Crystal  Space group  Case  Theory  Result
LaPdSn  P-62m  +4.5% uniaxial strain along [11-20]  CHGNet 0.3.0 (machine-learned potential)  energy relative to the unstrained cell 2.987 meV/atom; uniaxial stress, positive in tension 0.874 GPa
germanium disulfide  #122  +3% equibiaxial strain in (001)  PET-OMat-S (machine-learned potential)  energy relative to the unstrained cell 2.063 meV/atom; mean in-plane stress, positive in tension 0.436 GPa